Simulation summary

According to r2SCAN meta-GGA, a neutral Sn vacancy in Ti3SnC (space group Cmcm) (Sn-rich) has a unrelaxed formation energy of 3.35 eV and a change of net moment of 0.0 μB.
According to r2SCAN meta-GGA, a neutral cobalt-site vacancy in Fe3Co4Al (space group P4/mmm) (Co-rich) has a unrelaxed formation energy of 2.20 eV and a change of net moment of -2.8 μB.